Task: estimate the r2SCAN+rVV10 result for a surface O atom (bonded to 2 Al, and to C of the adsorbate; 0.1 Å above the adsorbate-free surface's top heavy atom) beside intact adsorbed acetylacetone (enol) on clean a-Al₂O₃ slab (coverage 0.90 per nm²) (remark: one small patch, and a learned potential made the glass; at best metastable, as a reacted form is lower).
Answer: O-Al bond length (min) 1.79 Å, longest O–Al bond length 2.00 Å and O–C(ads) bond length 1.43 Å